Calculated properties

orthorhombic ordered In0.8Ga0.2As [Imm2, No. 44] was studied in PET-OMat-S (machine-learned potential), where its lowest optical phonon at the zone centre (negative if imaginary) equals 45.68 cm⁻¹. Within PET-OMat-S (machine-learned potential), tetragonal La3AuGa2 [P4/mmm, No. 123] (under biaxial strain of -2.25% in the (001) plane) is found to have a lowest optical phonon at the zone centre (negative if imaginary) of 49.30 cm⁻¹. Within r2SCAN+D3(BJ), YSF [Pnma] (-3% biaxial strain in the (001) plane, other dimensions held) is found to have a lowest optical phonon at the zone centre (negative if imaginary) of 42.19 cm⁻¹, a mean electronic relative permittivity of 4.320 and a long-wavelength refractive index (mean over directions) of 2.078. SrHgSi [P63/mmc] (+2.4% uniaxial strain along [0001]) was studied in PET-MAD-S 1.6 (machine-learned potential), where its lowest optical phonon at the zone centre (negative if imaginary) equals 39.50 cm⁻¹.